Simulation summary

Y5Ge3 [P6_3/mcm, hexagonal]
functional: r2SCAN
density of states within about 0.4 eV of the Fermi energy: 0.529 states/eV per atom

Sc3VRu4 [R-3m], Ti substituting for V, 1 in 4
functional: HSE06
density of states within about 0.4 eV of the Fermi energy: 0.429 states/eV per atom